At the PBEsol+DMFT level, As1 Ni5 Tl1 in P4/mmm, no. 123 shows a maximum long-time d-shell magnetic moment in the paramagnetic phase of 0.069 μ_B, a largest instantaneous d-shell moment m$_{inst}$ of 0.986 μ_B and a quasiparticle mass enhancement of 1.469.